Simulation summary

crystal	space group	case	theory	remark	surface formation energy [J/m^2]
GaNbZr(112̄0) surface	P6₃/mmc, no. 194	-	r²SCAN	-	2.0
Y₂N(0001) surface	P3̄m1, no. 164	-	r²SCAN+rVV10	-	1.1
Bi₂In₅Te(103) surface	I4/mcm, no. 140	-	r²SCAN+rVV10	-	0.5
CrAu4	I4/m	(231) surface	r²SCAN	-	1.1
TeSe₃O(012̄) surface	P1, no. 1	-	r²SCAN+rVV10	may be polar	0.4
bismuth tungsten oxide (Bi₂WO₆)	Aea2, no. 41	(111) surface plane	r²SCAN	-	0.7
Ca3N2	P-3m1	(0001) surface	r²SCAN	-	0.4
orthorhombic perovskite lanthanum yttriate(110) surface	-	-	r²SCAN	-	1.3